HSE06 + one-dimensional multiphonon theory run on polar orthorhombic HfO2 (space group Pca21), nitrogen substituting for oxygen, O site, CN = 3 (Hf), d_avg = 2.10 Å, M = 1 μB (q = 0), 0 μB (q = -1), metastable at q = -1 (remark: from an extrapolated curve; other routes probably dominate; such values missed their lab check badly, and real capture can be far faster) finished: hole capture cross-section σp at 300 K via direct multiphonon emission, defect charge q = -1 before capture = 2e-16 cm², hole capture cross-section σp at 150 K via direct multiphonon emission, defect charge q = -1 before capture = 8.2e-17 cm², hole capture cross-section σp at 450 K via direct multiphonon emission, defect charge q = -1 before capture = 5.5e-16 cm², hole trapping coefficient at 300 K via direct multiphonon emission, trap charge state -1 prior to capture = 1.3e-09 cm³/s, activation energy of the hole capture cross section near 300 K for charge state -1 = 0.06 eV
GGA-PBEsol run on α-cristobalite SiO2(101) with 4.9 single silanols per nm², band of the O-H stretch of OH bonded to Si (one mode per cell) at the reacting site before the step Mg-O-H* + HfCl4 → Mg-O-HfCl3* + HCl (earlier: MgCp2 binds at O-H and loses Cp as CpH, then H2O replaces the grafted group's Cp with OH, releasing CpH), 1.6 nm² cell (remark: such values missed their lab check in r2SCAN+rVV10; other bonds also changed, which the equation doesn't show) finished: ν̃_harm = 3621 1/cm